the reaction HCl* → Cl* + H* on Si-terminated IrSi(011) (axes b < a < c) precovered with 5.1 OH per nm², 1.57 nm² cell / harmonic transition-state theory on rev-vdW-DF2 (remark: this method missed its lab check on clean surfaces' barriers; any barrier to entering the layer is left out) / log10 of the reaction probability per collision from the gas (300 °C, if the layer doesn't block it) -0.2